formula	space group	case	theory	remark	E_surf [J m-2]
Sc6BiO12	R-3	(10-11) surface, 11.9 Å film	HSE06 hybrid DFT	doubtful: it includes the strain energy of another functional's geometry	1.23
AlCu	P2₁/m	(010) surface plane, thickness t = 11.9 Å	EAM (force field)	-	1.26
MgSeO₄	I4̄	(100) surface plane, thickness t = 10.8 Å	N12-SX	doubtful: it includes the strain energy of another functional's geometry	0.43
WRh₃	Pmmn	(001) surface plane, thickness t = 9.5 Å	r2SCAN+D3(BJ)+SOC	doubtful: it includes the strain energy of another functional's geometry	3.15
Rb₂CdF₂Cl₂	I4/mmm	(100) surface plane, thickness t = 9.1 Å	r2SCAN+D3(BJ)-ATM	-	0.37
BaLa₄	I4/mmm	(101) surface plane, thickness t = 7.3 Å	HSEsol	doubtful: it includes the strain energy of another functional's geometry	0.72
KO	Cmce	(110) surface, 9.6 Å film	SCAN+rVV10	doubtful: it includes the strain energy of another functional's geometry	0.48
CdSiP2	I-42d	(110) surface, 18.0 Å film	HSE06 hybrid DFT	-	0.78
Cd2Zn3Se5	I-4m2	(100) surface, 4.1 Å film	HSE06 hybrid DFT	-	0.26
LaZnSi	I41md	(110) surface, 6.0 Å film	PET-MAD-S 1.6 (machine-learned potential)	-	1.15
CdCo₂F₆	P3̄1m	(101̄0) surface plane, thickness t = 4.5 Å	LDA+U	doubtful: it includes the strain energy of another functional's geometry	1.60
alpha-V₂O₅	-	(100) surface plane, thickness t = 7.1 Å	r2SCAN+D3(BJ)-ATM	-	0.63
ordered In₀.₅Al₀.₅P₀.₅As₀.₅	Pmn2₁	(100) surface plane, thickness t = 6.1 Å	WC	doubtful: it includes the strain energy of another functional's geometry	0.79
Ra₂AsI	R3̄m	(112̄0) surface plane, thickness t = 7.4 Å	PET-MAD-S 1.6 (machine-learned potential)	-	0.53
CaMgLaAg	P4mm	(110) surface, 10.6 Å film	HSE06 hybrid DFT	doubtful: it includes the strain energy of another functional's geometry	0.72
TaNb₅Mo₆	Immm	(001) surface plane, thickness t = 6.8 Å	DFT (PBEsol)	-	2.96